Simulation summary

At the LAK on r2SCAN geometries level, an O atom (bonded to 1 In, 1 Ga and 1 Zn; 2.95 Å from the defect) at an O vacancy holding one H (charge +1; as H on metal; the missing O was bonded to 2 In and 2 Ga; nearest metals Ga at 1.8 Å, Ga at 2.1 Å, In at 2.5 Å, In at 2.6 Å and In at 3.6 Å) in a-In–Ga–Zn–O with cation ratio In:Ga:Zn = 3:2:1 (remark: such values missed their lab check; a learned potential made the glass) shows a ¹⁷O quadrupolar coupling constant C_Q of 4.38 MHz.
According to r2SCAN meta-GGA, an O atom (bonded to 1 In and 3 Zn at 1.95 to 2.14 Å) in amorphous In-Zn oxide (In:Zn = 1:1) (defect-free, quenched sample 6) (remark: such values missed their lab check; a learned potential made the glass) has a ¹⁷O quadrupolar coupling constant C_Q of 1.50 MHz and an asymmetry parameter of the nuclear quadrupole interaction of 0.77.
At the HSE06 on r2SCAN geometries level, an O atom (bonded to 3 Ga; 2.75 Å from the defect) (the lower in coupling of 2 such) at interstitial H (charge -1; as H on metal; nearest metals Ga at 1.7 Å, Zn at 1.8 Å, Ga at 2.8 Å, Ga at 3.0 Å and Ga at 3.1 Å) in amorphous In-Ga-Zn oxide (In:Ga:Zn = 1:4:1) (remark: such values missed their lab check; a learned potential made the glass; usually not the lowest form at this charge) shows a ¹⁷O quadrupolar coupling constant C_Q of -6.17 MHz.
At the r2SCAN meta-GGA level, an O atom (bonded to 4 Zn; 3.87 Å from the defect) at interstitial H (charge +1; as a hydroxyl; nearest metals Zn at 2.4 Å, Zn at 2.4 Å, Zn at 2.6 Å, In at 2.6 Å and In at 2.9 Å) in amorphous oxide of In and Zn in the atomic ratio 1:3 (remark: such values missed their lab check; a learned potential made the glass; the sign means little, as η is near 1) shows a ¹⁷O quadrupolar coupling constant C_Q of 2.59 MHz and an asymmetry parameter of the nuclear quadrupole interaction of 0.98.
At the HSE06 on r2SCAN geometries level, an O atom (bonded to 1 Ga and 3 Zn; 2.63 Å from the defect) at interstitial H (charge -1; as H on metal; nearest metals Zn at 1.6 Å, Zn at 1.7 Å, Zn at 2.3 Å, Zn at 2.5 Å and Ga at 2.9 Å) in amorphous oxide of Ga and Zn in the atomic ratio 1:2 (remark: such values missed their lab check; a learned potential made the glass; usually not the lowest form at this charge) shows a ¹⁷O quadrupolar coupling constant C_Q of 2.74 MHz.
According to HSE06 on r2SCAN geometries, an O atom (bonded to 1 In, 1 Ga and 2 Zn at 1.98 to 2.15 Å) in amorphous In-Ga-Zn oxide (In:Ga:Zn = 2:1:3) (defect-free, quenched sample 3) (remark: such values missed their lab check; a learned potential made the glass; the sign means little, as η is near 1) has a ¹⁷O quadrupolar coupling constant C_Q of 2.55 MHz.
According to HSE06 on r2SCAN geometries, an O atom (bonded to 1 Ga and 3 Zn at 1.89 to 2.08 Å) in amorphous oxide of Ga and Zn in the atomic ratio 1:5 (defect-free quenched configuration #5) (remark: such values missed their lab check; a learned potential made the glass) has a ¹⁷O quadrupolar coupling constant C_Q of -3.15 MHz.
At the r2SCAN meta-GGA level, an O atom (bonded to 2 In and 2 Zn at 1.97 to 2.06 Å) in a-In–Ga–Zn–O with cation ratio In:Ga:Zn = 5:1:3 (defect-free quenched configuration #6) (remark: such values missed their lab check; a learned potential made the glass) shows a ¹⁷O quadrupolar coupling constant C_Q of -1.93 MHz and an asymmetry parameter of the nuclear quadrupole interaction of 0.36.
At the HSE06 on r2SCAN geometries level, an O atom (bonded to 3 Ga; 2.79 Å from the defect) at an O vacancy holding two H (charge 0; as two H on metals; the missing O was bonded to 3 Ga; nearest metals Ga at 1.9 Å, Ga at 2.3 Å, Ga at 2.7 Å, Ga at 3.0 Å and Ga at 3.3 Å) in amorphous In-Ga oxide (In:Ga = 1:2) (remark: such values missed their lab check; a learned potential made the glass; includes a lasting rearrangement of the glass) shows a ¹⁷O quadrupolar coupling constant C_Q of 5.99 MHz.
According to HSE06 on r2SCAN geometries, an O atom (bonded to 3 Ga at 1.86 to 2.02 Å) (the higher in coupling of 2 such) in amorphous Ga2O3 (defect-free, quenched sample 6) (remark: such values missed their lab check; a learned potential made the glass) has a ¹⁷O quadrupolar coupling constant C_Q of 6.13 MHz.
According to HSE06 on r2SCAN geometries, an O atom (bonded to 1 In and 2 Ga; 3.18 Å from the defect) at interstitial H (charge -1; as H on metal; nearest metals Ga at 1.6 Å, Ga at 2.3 Å, Ga at 2.4 Å, Ga at 2.8 Å and Ga at 3.0 Å) in amorphous oxide of In and Ga in the atomic ratio 1:5 (remark: such values missed their lab check; a learned potential made the glass; usually not the lowest form at this charge) has a ¹⁷O quadrupolar coupling constant C_Q of 4.80 MHz.
According to HSE06 on r2SCAN geometries, an O atom (bonded to 1 Ga and 2 Zn; 3.30 Å from the defect) at an O vacancy holding two H (charge 0; as two H on metals; the missing O was bonded to 4 Zn; nearest metals Zn at 1.8 Å, Zn at 2.1 Å, Zn at 2.4 Å, Zn at 2.8 Å and Ga at 3.4 Å) in a-In–Ga–Zn–O with cation ratio In:Ga:Zn = 1:3:6 (remark: such values missed their lab check; a learned potential made the glass) has a ¹⁷O quadrupolar coupling constant C_Q of 5.28 MHz.
According to LAK on r2SCAN geometries, an O atom (bonded to 2 Ga and 1 Zn; to 1 In and 2 Ga without the defect; 3.48 Å from the defect) at interstitial H (charge -1; as a hydroxyl; nearest metals Zn at 2.5 Å, In at 2.5 Å, Zn at 2.5 Å, In at 2.6 Å and Zn at 2.6 Å) in amorphous phase of InGaZnO4 (3 K/ps quench) (remark: such values missed their lab check; a learned potential made the glass; it may ionize in a larger cell; metals trap two of the electrons, and in HSE06 such forms are almost never as stable as charge +1; includes a lasting rearrangement of the glass) has a ¹⁷O quadrupolar coupling constant C_Q of 4.86 MHz.
At the LAK on r2SCAN geometries level, an O atom (bonded to 3 In and 1 Zn; 2.68 Å from the defect) at interstitial H (charge -1; as a hydroxyl; nearest metals In at 2.4 Å, In at 2.5 Å, In at 2.6 Å, Zn at 2.6 Å and In at 2.9 Å) in amorphous oxide of In and Zn in the atomic ratio 2:1 (remark: such values missed their lab check; a learned potential made the glass; the structure isn't a minimum in HSE06; it may ionize in a larger cell; metals trap two of the electrons, and in HSE06 such forms are almost never as stable as charge +1; includes a lasting rearrangement of the glass; the sign means little, as η is near 1) shows a ¹⁷O quadrupolar coupling constant C_Q of -2.62 MHz.
According to HSE06 on r2SCAN geometries, an O atom (bonded to 1 In and 2 Ga at 1.82 to 2.15 Å) in a-In–Ga–Zn–O with cation ratio In:Ga:Zn = 1:3:2 (defect-free quenched configuration #8) (remark: such values missed their lab check; a learned potential made the glass) has a ¹⁷O quadrupolar coupling constant C_Q of 5.38 MHz.
At the r2SCAN meta-GGA level, an O atom (bonded to 2 In and 1 Ga; 3.24 Å from the defect) at an O vacancy (charge 0; the missing O was bonded to 1 In and 2 Ga; nearest metals Ga at 1.6 Å, In at 1.7 Å, Ga at 2.2 Å, Zn at 2.9 Å and In at 3.1 Å) in a-In–Ga–Zn–O with cation ratio In:Ga:Zn = 2:3:1 (remark: such values missed their lab check; a learned potential made the glass) shows a ¹⁷O quadrupolar coupling constant C_Q of 5.04 MHz and an asymmetry parameter of the nuclear quadrupole interaction of 0.47.
According to HSE06 on r2SCAN geometries, an O atom (bonded to 4 In at 2.08 to 2.24 Å) in amorphous In-Ga oxide (In:Ga = 2:1) (defect-free, quenched sample 5) (remark: such values missed their lab check; a learned potential made the glass) has a ¹⁷O quadrupolar coupling constant C_Q of 2.38 MHz.
At the HSE06 on r2SCAN geometries level, an O atom (neighbours Ga at 1.85 Å (which has 4 O), Ga at 1.87 Å (3 O), Zn at 1.93 Å (4 O); 2.94 Å from the defect) at an O vacancy holding one H (charge -1; as H on metal; the missing O was bonded to 3 Ga; nearest metals Ga at 1.7 Å, Ga at 1.8 Å, Ga at 2.2 Å, Zn at 2.9 Å and Ga at 3.1 Å) in amorphous oxide of Ga and Zn in the atomic ratio 2:1 (remark: such values missed their lab check; a learned potential made the glass; metals trap two of the electrons) shows a ¹⁷O quadrupolar coupling constant C_Q of 5.05 MHz and an asymmetry parameter of the nuclear quadrupole interaction of 0.47.
According to LAK on r2SCAN geometries, an O atom (bonded to 3 In and 1 Zn; to 3 In without the defect; 3.00 Å from the defect) at an O vacancy (charge +2; the missing O was bonded to 3 In and 1 Zn; nearest metals In at 2.5 Å, In at 2.6 Å, Zn at 2.7 Å, In at 2.9 Å and In at 3.4 Å) in a-In–Ga–Zn–O with cation ratio In:Ga:Zn = 3:1:1 (remark: such values missed their lab check; a learned potential made the glass) has a ¹⁷O quadrupolar coupling constant C_Q of -4.46 MHz.
At the HSE06 on r2SCAN geometries level, an O atom (bonded to 2 In and 1 Ga; 2.47 Å from the defect) at an O vacancy with one H 2.5 Å away (charge -1; as H on metal; the missing O was bonded to 3 In; the metals nearest to the vacant site are In at 1.9 Å, In at 2.2 Å, In at 2.4 Å, In at 2.5 Å and Ga at 3.6 Å) in a-In–Ga–Zn–O with cation ratio In:Ga:Zn = 5:1:6 (remark: such values missed their lab check; a learned potential made the glass; it may ionize in a larger cell; metals trap two of the electrons, and in HSE06 such forms are almost never as stable as charge +1; includes a lasting rearrangement of the glass) shows a ¹⁷O quadrupolar coupling constant C_Q of 5.41 MHz.
According to HSE06 on r2SCAN geometries, an O atom (bonded to 3 In; 3.09 Å from the defect) at interstitial H (charge -1; as H on metal; nearest metals In at 1.9 Å, In at 1.9 Å, In at 2.3 Å, In at 3.0 Å and Zn at 3.6 Å) in amorphous In-Zn oxide (In:Zn = 5:1) (remark: such values missed their lab check; a learned potential made the glass; usually not the lowest form at this charge) has a ¹⁷O quadrupolar coupling constant C_Q of 6.14 MHz.
At the LAK on r2SCAN geometries level, an O atom (bonded to 1 Ga and 3 Zn; 3.17 Å from the defect) at an O vacancy (charge +2; the missing O was bonded to 1 Ga and 3 Zn; nearest metals Zn at 2.1 Å, Zn at 2.3 Å, Ga at 2.9 Å, Zn at 2.9 Å and Zn at 3.4 Å) in amorphous In-Ga-Zn oxide (In:Ga:Zn = 1:1:2) (remark: such values missed their lab check; a learned potential made the glass) shows a ¹⁷O quadrupolar coupling constant C_Q of 3.58 MHz.
According to LAK on r2SCAN geometries, an O atom (bonded to 4 In; 3.72 Å from the defect) at interstitial H (charge -1; as H on metal; nearest metals Zn at 1.8 Å, In at 1.9 Å, In at 2.3 Å, Zn at 2.8 Å and Zn at 3.2 Å) in amorphous In-Zn oxide (In:Zn = 1:2) (remark: such values missed their lab check; a learned potential made the glass; usually not the lowest form at this charge; includes a lasting rearrangement of the glass) has a ¹⁷O quadrupolar coupling constant C_Q of -0.60 MHz.
At the LAK on r2SCAN geometries level, an O atom (bonded to 1 In and 2 Ga; 3.27 Å from the defect) at interstitial H (charge -1; as a hydroxyl; nearest metals Ga at 2.4 Å, In at 2.5 Å, Ga at 2.7 Å, Zn at 2.7 Å and In at 2.7 Å) in amorphous In-Ga-Zn oxide (In:Ga:Zn = 2:1:1) (remark: such values missed their lab check; a learned potential made the glass; metals trap two of the electrons, and in HSE06 such forms are almost never as stable as charge +1; includes a lasting rearrangement of the glass) shows a ¹⁷O quadrupolar coupling constant C_Q of 3.90 MHz.